Computed values

| compound | space group | functional | DFT-r2SCAN COOH adsorption energy [eV] | DFT-r2SCAN HCOO adsorption energy [eV] | COOH adsorption energy minus HCOO adsorption energy with the r2SCAN meta-GGA functional [eV] |
|---|---|---|---|---|---|
| GaAu4Cu5 | #2 | DFT-r2SCAN | -0.60 | -1.41 | 0.814 |
| Fe3Zr2Si(0001) slab | #194 | DFT-r2SCAN | -2.55 | -3.81 | 1.255 |
| Ni9LaSi2(100) slab | #141 | DFT-r2SCAN | -2.19 | -2.89 | 0.702 |